Computed values

Q: What does DD-PBE0 give for interstitial H in a-InGaZnO$_{4}$ cooled at a rate of 270 K ps⁻¹ (168-atom sample no. 2) (remark: a learned potential made the glass; not checked against measurements)?
A: The conduction band minimum minus the (+1/-1) transition level from the lowest formation energy over sites in each charge state (only the hydride included for -1) is -0.41 eV and the depth of the thermodynamic transition level ε(+1/-1) below the CBM, using the most stable site for each charge is -0.06 eV.

Q: What does scalar-relativistic r2SCAN give for a pair of neutral S and Pd atoms in vacuum (lowest electronic state found)?
A: The energy separation of the two lowest-lying electronic configurations found at an internuclear distance of 0.25 Å is 0.37 eV, the energy separation of the two lowest-lying electronic configurations found at an internuclear distance of 0.3 Å is 0.62 eV, the energy separation of the two lowest-lying electronic configurations found at an internuclear distance of 0.8 Å is 0.48 eV, the energy separation of the two lowest-lying electronic configurations found at an internuclear distance of 0.9 Å is 0.30 eV, the energy separation of the two lowest-lying electronic configurations found at an internuclear distance of 1 Å is 0.62 eV and the energy separation of the two lowest-lying electronic configurations found at an internuclear distance of 1.1 Å is 0.10 eV.

Q: What does ωB97M-V/SMD//B3LYP-D4 with no outer waters give for the aqueous equilibrium [Sb(OH)3] + H3PO4 + H2O ⇌ [Sb(H2PO4)(OH)2(H2O)2] (ligand, in any protonation state: phosphate) (remark: not checked against measurements, and ωB97M-V/SMD's mean absolute error on binding constants is 8.1 log units)?
A: The logarithm of the equilibrium constant (log_10 K) at 25 °C is 1.5 and the Δ$_{r}$G° at 25 °C is -8.5 kJ/mol.

Task: estimate the r2SCAN on HSE06 geometries result for the F–vacancy complex ($\mathrm{F_{O}}$–$\mathrm{v_{O}}$) in HfZrO$_{4}$ (#7) (polar orthorhombic phase, Hf and Zr in alternate (001) planes, charge 0, spin 1/2, on the O site with 2 Hf and 1 Zr at a mean 2.11 Å and the O site with 2 Hf and 2 Zr at a mean 2.19 Å, about C1 symmetry, nucleus: O with 2 Hf at 2.03 to 2.17 Å and 1 Zr at 2.09 Å, 3.58 Å from the atom with the most spin) (remark: in a test radical the isotropic part was over 25% off the all-electron value).
Answer: isotropic part of the ¹⁷O hyperfine tensor -19.0 MHz and ¹⁷O dipolar hyperfine coupling T (A∥ = a$_{iso}$ + 2T) -3.71 MHz

Task: estimate the rev-vdW-DF2 result for an ordered monolayer of the thiol C11H24OS (R-SH → RS* + ½ H2, R = 11-hydroxyundecyl) on unmodified cobalt (0001) (3.81 molecules per nm², 1 per cell) (remark: not checked against measurements; uncertain by about 0.2 μB).
Answer: adsorption-induced change in the spin magnetic moment of the ferromagnetic slab -0.6 μB per molecule

Q: What does DD-PBE0 on HSE06 geometries give for a missing Hf atom in hafnon (HfSiO$_{4}$) (charge +2, spin 1, about C2 symmetry, nucleus: O with 1 Si at 1.70 Å and 1 Hf at 2.34 Å, with the most spin, mean of 2 alike) (remark: the state is in doubt)?
A: The isotropic part of the ¹⁷O hyperfine tensor is -22.7 MHz, the ¹⁷O dipolar hyperfine coupling T (A∥ = a$_{iso}$ + 2T) is -65.8 MHz, the oxygen-17 quadrupole coupling constant (QCC) is -14.6 MHz and the integrated spin magnetization in the atom's Voronoi volume is 0.885 electrons.

Task: estimate the optB88-vdW//rev-vdW-DF2 result for the surface reaction Al(CH$_{3}$CH(CH$_{2}$)CH$_{3}$)F(ads) → AlF(ads) + CH$_{3}$CH(CH$_{2}$)CH$_{3}$(ads) on IrAl(110) with Al/Ir termination (remark: the same calculation in rev-vdW-DF2 missed its lab check).
Answer: activation energy from the adsorbed reactant 0.80 eV

Q: What does HSE06 on r2SCAN+rVV10 geometries give for Al in place of Hf at the 180° domain wall on (100) in polar orthorhombic (Pca21) Hf0.5Zr0.5O2 (with the tetragonal pattern reversed and the polar layers in register, cations ordered in planes that alternate along c, charge -1, defect at (0, 0, 0) of the non-polar parent's cell, one defect per 51 Å² of wall) (remark: not checked against measurements; uncorrected for its images' field, which can attract the wall)?
A: The magnitude of the defect energy difference between the two domains is 0.002 eV.

Q: What does ωB97X-D3(BJ) give for gaseous SiOCl2 (name: dichlorooxosilicon)?
A: The vibrational wavenumber in the harmonic approximation (mode 1 out of 6, lowest first) is 204 cm⁻¹, the vibrational wavenumber in the harmonic approximation (mode 2 out of 6, lowest first) is 276 cm⁻¹, the vibrational wavenumber in the harmonic approximation (mode 3 out of 6, lowest first) is 301 cm⁻¹, the vibrational wavenumber in the harmonic approximation (mode 4 out of 6, lowest first) is 516 cm⁻¹, the vibrational wavenumber in the harmonic approximation (mode 5 out of 6, lowest first) is 656 cm⁻¹ and the vibrational wavenumber in the harmonic approximation (mode 6 out of 6, lowest first) is 1300 cm⁻¹.

Task: estimate the HSE result for wurtzite-type GaN with lithium substituted on 12.5% and zirconium on 25% of the cation sites (stress-free, one quasi-random Ga30Zr12Li6N48 cell, single domain) (remark: not checked against measurements).
Answer: piezoelectric modulus e$_{33}$ 2.82 C/m², piezoelectric modulus e$_{31}$ -0.48 C/m², piezoelectric modulus e$_{15}$ -0.18 C/m² and e31,f piezoelectric coefficient of a substrate-clamped film -2.29 C/m²

Q: What does r2SCAN-D4//ωB97X-D3(BJ) give for the gas-phase dissociative ionization e⁻ + iPr-fmd → CH3CHNCHNCH(CH3)2⁺ + CH3 + 2 e⁻ (parent molecule: the neutral radical of the N,N'-diisopropylformamidinato ligand) (remark: not checked against measurements)?
A: The minimum energy thermochemically required for the reaction at 0 K is 9.19 eV.

Task: estimate the r²SCAN result for wurtzite AlN with Ga on 83.3% of the cation sites (stress-free, one quasi-random Ga40Al8N48 cell, uniform polarization reversal through the layered hexagonal structure) (remark: not checked against measurements).
Answer: polarization switching barrier 469.8 meV per formula unit and energy difference between the reversed and initial states at fixed dopant positions 0.0 meV per formula unit